Simulation summary

Compound, Symmetry, Case, Theory, Largest lasting magnetic moment of any d shell in the paramagnetic regime [μ_B], Largest instantaneous d-shell magnetic moment [μ_B], Mass enhancement m*/m
tetragonal LaYCo2Bi4, P4mm, 1 + 1 superlattice, PBEsol+DMFT, 0.771, 1.546, 2.441